Simulation summary

Within HSE06 hybrid DFT, the fluorine-indium pair (F_i–In_Ga) in GaN (charge 0, spin 1/2, about C1 symmetry, nucleus: In with 4 N at 2.12 to 2.14 Å, part of the defect, 3.44 Å from the atom with the most spin) (remark: this charge is never the stable one) is found to have a ∫(ρ↑ − ρ↓) dV over the atom's Voronoi cell of 0.000 electrons. the aqueous cleavage of the Si-O bond of the silicon oxynitride cluster model Si(NH2)2(OH)-OSiH3 by HF with HCl (3 extra explicit H2O, [preassociated etchant] = 1 M, associative mechanism) was studied in ωB97M-V/SMD//B3LYP-D4 (remark: this method missed its lab check), where its electronic energy of the third intermediate (an adduct) with respect to the isolated reactants equals -198.9 kJ/mol, its electronic energy of the fourth transition state relative to the separated reactants (Si-O forms) equals -174.8 kJ/mol, its electronic energy change from the separate reactants to the fourth intermediate (adduct) equals -200.7 kJ/mol, its electronic energy of transition state 5 (H transfer) vs. separated reactants equals -181.6 kJ/mol, its fifth-intermediate (adduct) electronic energy referenced to the reactants at infinite separation equals -181.1 kJ/mol and its electronic energy of the sixth transition state relative to the separated reactants (H transfer) equals -173.2 kJ/mol.